DFT results

formula	symmetry	case	functional	remark	result
orthorhombic strontium stannate (SrSnO3)	Imma, no. 74	lithium substituting for strontium	hybrid DFT (HSE06)	The perfect crystal gains by a distortion that a defect or a carrier set off in another calculation, so it is probably unstable at 0 K, and these numbers are for the undistorted form	emission linewidth at 300 K for electron capture by the 0 charge state 0.68 eV
Na2PtSe2	Cmc21	Fe on Pt's site	r2SCAN with HSE06 band edges	-	emission linewidth at 300 K for electron capture by the +1 charge state 0.34 eV
α-Si3N4	P31c	interstitial As	r2SCAN with HSE06 band edges	further charges may be stable	emission linewidth at 300 K for electron capture by the +1 charge state 0.76 eV
monoclinic Ba2F10Mg3	C2/m, no. 12	sulfur substituting for fluorine, Wyck. 4i, x/a = 0.37, y/b = 0, z/c = 0.26	r2SCAN with HSE06 band edges	further charges may be stable	emission linewidth at 300 K for electron capture by the 0 charge state 0.69 eV
LaLuO3	Pnma	O vacancy, site 4c at 0.45 0.25 0.62	r2SCAN with HSE06 band edges	further charges may be stable	emission linewidth at 300 K for electron capture by the +2 charge state 0.55 eV
monoclinic BaMg3N4Ti	Cm, no. 8	magnesium-on-barium antisite defect	r2SCAN with HSE06 band edges	-	PL FWHM (300 K, hole capture, initial charge -1) 0.51 eV
tetragonal zinc dibromide (ZnBr2)	I41/acd, no. 142	copper in an interstitial position	r2SCAN+rVV10 with HSE06 band edges	-	PL FWHM (300 K, hole capture, initial charge -1) 0.50 eV
monoclinic CdMg2Se3	Cc, no. 9	nitrogen substituting for selenium, Wyckoff site 4a, x = 0.37, y = 0.26, z = 0.63	r2SCAN+rVV10 with HSE06 band edges	-	emission linewidth at 300 K for electron capture by the 0 charge state 0.40 eV
triclinic aluminum orthovanadate (AlVO4)	P-1, no. 2	chromium substituting for vanadium, Wyck. 2i, x/a = 0.48, y/b = 0.2, z/c = 0.38	r2SCAN with HSE06 band edges	-	PL FWHM (300 K, hole capture, initial charge 0) 0.72 eV
diopside (CaMgSi2O6)	C2/c	Si vacancy	r2SCAN with HSE06 band edges	-	PL FWHM (300 K, hole capture, initial charge -2) 0.80 eV
monoclinic AsBe2Ge2P3	C2, no. 5	vanadium substituting for germanium	r2SCAN with HSE06 band edges	-	emission linewidth at 300 K for electron capture by the 0 charge state 0.21 eV
trigonal Ca2P2Sr	P-3m1, no. 164	phosphorus vacancy	r2SCAN+rVV10 with HSE06 band edges	further charges may be stable	emission linewidth at 300 K for electron capture by the +2 charge state 0.32 eV